Calculated properties

Task: estimate the rev-vdW-DF2 result for MoOBr* on Mo3Si(110) (Si-terminated) with 11.8 O per nm² pre-adsorbed (1.35 nm² surface supercell) (remark: the surface itself rearranges; the layer rearranges into a higher form than its reference, and a lower one may exist; the layer has a lower arrangement that the search missed).
Answer: shortest bond from adsorbate Mo to surface Si 2.35 Å, shortest bond from adsorbate Mo to surface Mo 2.83 Å, shortest bond from adsorbate O to surface Si 1.67 Å, shortest bond from adsorbate O to surface Mo 2.29 Å, Mo-Br bond length within the adsorbate 2.40 Å and Mo-O bond length within the adsorbate 2.02 Å

Task: estimate the rev-vdW-DF2 result for Mo(PF3)2 on Si-terminated Mo5Si3(110).
Answer: shortest bond from adsorbate Mo to surface Si 2.39 Å, shortest bond from adsorbate Mo to surface Mo 3.06 Å, Mo-P bond length within the adsorbate 2.37 Å and longest F-P bond length within the adsorbate 1.59 Å